Calculations on a Zn atom (bonded to 4 O at 1.91 to 2.06 Å) in low-density amorphous structure of InGaZnO4 at 5.24 grams per cubic centimetre (pristine structure from quench run 4) with r2SCAN with semicore states (remark: such values missed their lab check; a learned potential made the glass) yield a ⁶⁷Zn NQCC (C_Q) of 21.5 MHz.